When an isolated slab with 5 metal-atom layers built from bulk antipolar Pbca Hf0.5Zr0.5O2 in the (211) orientation (orientation given for a 10.0 Å × 5.2 Å × 5.1 Å cell, alternating hafnium and zirconium planes, biaxial strain ε = +1.5%, bare surfaces) is calculated with one-shot HSE06 on r2SCAN+rVV10 orbitals and geometries (remark: not checked against measurements), the energy of the equally strained crystal that it was cut from relative to the bulk monoclinic (P21/c) phase without strain is 73.7 meV per cation.